Calculated properties

Calculations on CaZnP (space group #12) (+1% uniaxial strain along [010]) with HSE06 yield a theoretical band gap of 1.18 eV.
Calculations on V4CrMn (space group P4/mmm) with LDA yield a theoretical band gap of 0.00 eV.